Crystal	Case	Theory	Remark	Shortest Ge-Ge bond distance [Å]	Length of the longest germanium–germanium bond [Å]	Ge(surface)-C(adsorbate) bond distance [Å]
unpassivated germanium (100) in the p(2×2) tilted-dimer structure	surface Ge atom (bonded to 3 Ge, and to C of the adsorbate; 0.5 Å below the adsorbate-free surface's top heavy atom) beside the adsorbed product of the step MgCp2 → Mg(C5H5)* + C5H5*, surface concentration Γ = 0.78 nm⁻²	r²SCAN+rVV10	the product may have lower forms	2.43	2.53	2.23